## NiB (C2/c), neutral H interstitial, 32-atom cell
DFT-PBEsol results
density of states within about 0.4 eV of the Fermi level: 0.449 states/eV per atom

## Nb2WVS8 (Pmm2)
rVV10 results
density of states within about 0.4 eV of the Fermi level: 0.623 states/eV per atom

## Ti2SnN (P63/mmc), Pb substituting for Sn, 1 in 8
OFR2 results
density of states within about 0.4 eV of the Fermi level: 0.642 states/eV per atom

## Al<sub>3</sub>V<sub>2</sub> (C2/m)
DFT-r2SCAN results
density of states within about 0.4 eV of the Fermi level: 0.412 states/eV per atom

## Ba<sub>3</sub>Cr<sub>2</sub>O<sub>8</sub> (barium chromate(V)) (R-3m)
DFT-r2SCAN results
remark: doubtful: the cells may differ in a second way, such as a distortion that only some of them made, so their differences needn't come from the stated change
density of states within about 0.4 eV of the Fermi level: 0.398 states/eV per atom

## PtS (Fm-3m)
GFN1-xTB (tight binding) results
density of states within about 0.4 eV of the Fermi level: 0.642 states/eV per atom
elastic constant C11: 248.8 GPa
elastic constant C12: 120.3 GPa
elastic constant C44: -7.70 GPa

## InPd<sub>6</sub>Mn (P4/mmm)
vdW-DF results
density of states within about 0.4 eV of the Fermi level: 0.796 states/eV per atom
spin polarisation near the Fermi level: 0.87 %
largest spin moment on one atom: 4.021 μB

## CoSrSi (P4/nmm)
DFT-r2SCAN results
density of states within about 0.4 eV of the Fermi level: 0.551 states/eV per atom